{"formula": "orthorhombic Mo3Nb2Ta", "sg": "Amm2", "case": "(110) face, slab thickness = 7.8 Å", "xc": "DFT-HSE06", "work function [eV]": 3.83}
{"formula": "VMo", "sg": "P4/nmm", "case": "(001) surface, 12.2 Å film", "xc": "MS-B86bl", "work function [eV]": 3.85}
{"formula": "hexagonal In3RuY3Ge2", "sg": "P-62m", "case": "(10-10) face, slab thickness = 12.5 Å", "xc": "DFT (LDA)", "work function [eV]": 3.46}
{"formula": "CuSr", "case": "film with its surfaces parallel to the (11-20) planes, ca. 8 Å thick", "xc": "HSEsol", "remark": "doubtful: this k-mesh is coarse for a metal", "work function [eV]": 2.76}
{"formula": "tetragonal RhEuSi3", "sg": "I4mm", "case": "(100) face, slab thickness = 4.2 Å", "xc": "DFT-r2SCAN", "work function [eV]": 4.25}
{"formula": "orthorhombic Ga2IrLa5", "sg": "Pbam", "case": "(100) face, slab thickness = 15.8 Å", "xc": "DFT-HSE06", "work function [eV]": 2.43}
{"formula": "CaCoNi2Ga4", "sg": "R-3m", "case": "(11-20) surface, 10.0 Å film", "xc": "DFT-PBEsol", "work function [eV]": 4.28}
{"formula": "tetragonal Ag4Au4Pd", "sg": "I4/mmm", "case": "(001) face, slab thickness = 6.0 Å", "xc": "DFT-r2SCAN", "work function [eV]": 4.67}
{"formula": "orthorhombic Ga2AuBa", "sg": "Cmcm", "case": "(001) face, slab thickness = 7.2 Å", "xc": "DFT-PBEsol", "work function [eV]": 3.00}
{"formula": "hexagonal Zr7Hf2", "sg": "P-62m", "case": "(10-10) face, slab thickness = 14.9 Å", "xc": "DFT-HSE06", "work function [eV]": 4.28}
{"formula": "rhombohedral WNbTa2C4", "sg": "R3m", "case": "(11-20) face, slab thickness = 7.8 Å", "xc": "r2SCAN+SOC", "work function [eV]": 4.11}
{"formula": "tetragonal ZnYSbO", "sg": "P4/nmm", "case": "(100) face, slab thickness = 6.1 Å", "xc": "DFT-PBEsol", "remark": "doubtful", "work function [eV]": 3.13}
{"formula": "monoclinic Zr3Se4", "sg": "C2/m", "case": "(001) face, slab thickness = 11.8 Å", "xc": "DFT (LDA)", "work function [eV]": 4.85}
{"formula": "rhombohedral Mo3W5", "sg": "R32", "case": "(10-10) face, slab thickness = 10.2 Å", "xc": "HISS", "work function [eV]": 4.45}
{"formula": "Heusler AlCo2Zr", "case": "(110) face, slab thickness = 6.4 Å", "xc": "DFT-HSE06", "remark": "doubtful", "work function [eV]": 3.78}
{"formula": "Zr4Zn3Al", "sg": "P4/mmm", "case": "(110) surface, 4.3 Å film", "xc": "DFT (LDA)", "work function [eV]": 3.82}